tetragonal Ta-Mo compound Ta4Mo5 [I4/mmm] / r2SCAN meta-GGA / interband ε2 (3 eV) 21 / interband ε2 (5 eV) 19
tetragonal lanthanum iridium antimonide (La5Ir2Sb) [I4/mcm] / r2SCAN meta-GGA / plasma frequency 2.18 eV / rms Fermi velocity 2.62 ×10⁵ m/s / resistivity times mean free path 29.3 ×10⁻¹⁶ Ω m² / lowest plasma frequency 1.66 eV / highest plasma frequency 2.40 eV / resistivity times mean free path along best axis 24.9 ×10⁻¹⁶ Ω m²
orthorhombic La2YPdPt2Sn3 [Amm2] / r2SCAN meta-GGA / calculated band gap with spin-orbit coupling 0.00 eV
rhombohedral germanium monotelluride [R-3m] / r2SCAN+rVV10 / electrons per atom (filled shells, Ge 4s) 1.7 / band centre from the Fermi level (filled shells, Ge 4s) -8.58 eV / electrons per atom (filled shells, Ge 4p) 2.4 / electrons per atom (filled shells, Te 5s) 1.8 / band centre from the Fermi level (filled shells, Te 5s) -12.02 eV / electrons per atom (filled shells, Te 5p) 4.1